Computed values

When SnPbGeBr6 in P312, No. 149 is calculated with hybrid DFT (HSE06) (remark: doubtful: it includes the strain energy of another functional's geometry), the energy of mixing from Pb2GeBr6 and Sn2GeBr6 in the P-31m structure is -0.184 meV/atom.